Calculated properties

According to rMS-RPBEl, Sr substituting for Yb in YbOs2 (P63/mmc) (1 in 12) (remark: doubtful: it includes the strain energy of another functional's geometry) has a substitution energy of 1.82 eV.
At the hybrid DFT (HSE06) level, S substituting for Te (STe) (next to 2 Mo and 1 W) in WMo3Se6Te2 (Pm) (on 1 of 4 sublattice sites) shows a computed widest gap near the Fermi level of 1.262 eV and a computed gap between filled and empty levels of 1.262 eV.